When the aqueous oxidation of the Si-Si bond of Si(SiH3)3-SiH3 (a cluster model of silicon) by H2O2 with F⁻ (3 further explicit waters, etchant at 1 mol/L, its parts already together, an alternative to the lowest path found, multistep oxidation) is calculated with PBE0-D3(BJ)/SMD//B3LYP-D4 (remark: this method missed its lab check), the Gibbs energy barrier at 25 °C (largest rise from the reactants or any minimum reached first) is 89.9 kJ/mol.
When the reaction of the OH⁻ anion with SiF3–NHCH3 (model compound for SiCN) that cleaves the Si–N linkage in water (3 further explicit waters, etchant at 1 mol/L, associative path) is calculated with DLPNO-CCSD(T)/CBS//B3LYP-D4 plus ωB97M-V/SMD solvation (remark: this method missed its lab check; ωB97M-V's Si-N barriers are far below those from measured etch rates), the Gibbs energy barrier at 25 °C (largest rise from the reactants or any minimum reached first) is 44.0 kJ/mol and the log10 of the Eyring rate per bond in s⁻¹ (25 °C, 1 mol/L of etchant) is 5.1.
We ran LC-ωPBE-D3(BJ)/SMD//B3LYP-D4 on the reaction of the HF2⁻ anion with GeF3–OGe(OH)3 (model compound for GeO2) that cleaves the Ge–O linkage in water (3 further explicit waters, etchant at 1 mol/L, an alternative to the lowest path found, associative path) (remark: this method missed its lab check; rough, as a constrained structure stands in for a saddle) and found that its Gibbs energy barrier at 25 °C (largest rise from the reactants or any minimum reached first) is 56.9 kJ/mol.
When the aqueous-phase oxidation of the germanium–silicon bond in GeH(OH)2-SiH3 (a model cluster for SiGe) using H2O2 as the oxidant along with HCl (3 further explicit waters, etchant at 1 mol/L, its parts already together, multistep oxidation) is calculated with LC-ωPBE-D3(BJ)/SMD//B3LYP-D4 (remark: this method missed its lab check; ωB97M-V's barriers for Ge and SiGe are far above those from measured etch rates), the Gibbs energy barrier at 25 °C (largest rise from the reactants or any minimum reached first) is 97.5 kJ/mol and the log10 of the Eyring rate per bond in s⁻¹ (25 °C, 1 mol/L of preassociated etchant) is -4.3.
When the reaction of the HF2⁻ anion with VO(OH)2–OVO(OH)2 (model compound for V2O5) that cleaves the V–O linkage in water (3 further explicit waters, etchant at 1 mol/L, a path on which the metal first binds the new group) is calculated with ωB97M-V/SMD//B3LYP-D4 (remark: this method missed its lab check; the metal has fewer neighbors than in many solids, so may react far more easily than its film; the metal may hold too few waters; ωB97M-V's barriers on metals are below measured ones; forms with a further bridge, which can be much lower, were left out), the Gibbs energy barrier at 25 °C (largest rise from the reactants or any minimum reached first) is 28.6 kJ/mol and the log10 of the Eyring rate per bond in s⁻¹ (25 °C, 1 mol/L of etchant) is 7.8.
We ran LC-ωPBE-D3(BJ)/SMD//B3LYP-D4 on the aqueous cleavage of the Cd-S bond of Cd(OH)(H2O)2-SH (a cluster model of CdS) by H3PO4 (3 further explicit waters, etchant at 1 mol/L, direct path with no adduct) (remark: this method missed its lab check; the metal has fewer neighbors than in many solids, so may react far more easily than its film; the metal may hold too few waters; ωB97M-V's barriers on metals are below measured ones) and found that its Gibbs energy barrier at 25 °C (largest rise from the reactants or any minimum reached first, even off the path) is 51.3 kJ/mol and its log10 of the Eyring rate per bond in s⁻¹ (25 °C, 1 mol/L of etchant) is 3.8.
We ran r²SCAN-D4/SMD//B3LYP-D4 on the aqueous cleavage of the Ti-N bond of Ti(NH2)3-NHTi(NH2)3 (a cluster model of a nitrogen-rich nitride of Ti) by HO2⁻ (keeping its O-O bond) (3 further explicit waters, etchant at 1 mol/L, an alternative to the lowest path found, a path on which the metal first binds the new group) (remark: this method missed its lab check; the metal has fewer neighbors than in many solids, so may react far more easily than its film; the metal may hold too few waters; ωB97M-V's barriers on metals are below measured ones; forms with a further bridge, which can be much lower, were left out) and found that its Gibbs energy barrier at 25 °C (largest rise from the reactants or any minimum reached first) is 38.4 kJ/mol.
When cleavage of the GeH-Ge back bond (the Ge-Ge bond) by aqueous HF2⁻ at a corner of a ten-atom Ge cluster capped with H, representing a Ge(111) face (3 further explicit waters, etchant at 1 mol/L, direct path with no adduct) is calculated with ωB97M-V/SMD//B3LYP-D4 (remark: this method missed its lab check; rough, as its top isn't a saddle; ωB97M-V's barriers for Ge and SiGe are far above those from measured etch rates), the Gibbs energy barrier at 25 °C (largest rise from the reactants or any minimum reached first) is 148.3 kJ/mol, the log10 of the Eyring rate per bond in s⁻¹ (25 °C, 1 mol/L of etchant) is -13.2 and the log10 of the second-order Eyring rate constant per bond in L mol⁻¹ s⁻¹ (25 °C, dilute limit) is -13.2.